Simulation summary

| Crystal | Space group | Method | Remark | Result | expt. |
|---|---|---|---|---|---|
| Ni2In-type rubidium sulfide(11-24) surface | - | r2SCAN | perhaps lowered by a distortion | specific surface energy 0.2 J/m2 | - |
| rhombohedral tellurium trioxide (TeO₃) | R-3c, #167 | r2SCAN | - | elastic shear modulus 116 GPa; elastic modulus (E) 259 GPa | - |
| monoclinic Ti₂SnO₆ | C2/m, #12 | r2SCAN | - | incompressibility 181 GPa | - |
| rhombohedral Sr₆YAl(BO₃)₆ | R-3, #148 | r2SCAN | - | crystallographic density Dx 4.25 g/cm^3; formation energy ΔEcp relative to the most competing phases -20 meV atom⁻¹; cohesive energy per atom 6.49 eV per atom | - |
| monoclinic Ag₂Au₂In(21-1) surface | C2/m, #12 | r2SCAN | - | specific surface energy 0.8 J/m2 | - |
| hexagonal Ho₆CoBi₂ | P-62m, #189 | r2SCAN | - | crystallographic density Dx 9.97 g/cm^3; formation energy ΔEcp relative to the most competing phases 14 meV atom⁻¹; density of states at the Fermi energy 0.54 per eV per atom | - |
| triclinic MnF₆ | P-1, #2 | r2SCAN+U | - | elastic shear modulus 7 GPa; elastic modulus (E) 17 GPa | - |
| cubic NaSrP | F-43m, #216 | r2SCAN | - | net magnetization 0.0 μB per atom | - |
| rhombohedral Fe₃Cd₂ | R-3m, #166 | r2SCAN | - | net magnetization 0.0 μB per atom | - |
| zinc-blende GaSb | F-43m | HSE06 with spin-orbit coupling | - | calculated energy band gap 0.5 eV | band gap 0.7 eV (sphalerite) |
| β-NaFeO2-type magnesium tin nitride(210) surface | - | r2SCAN | may be polar | specific surface energy 1.9 J/m2 | - |
| L10 CoNi | P4/mmm | r2SCAN | - | enthalpy of formation 0.0 eV per atom | - |